DFT-HSE06 run on O4ScU in P4/mmm finished: theoretical band gap = 2.03 eV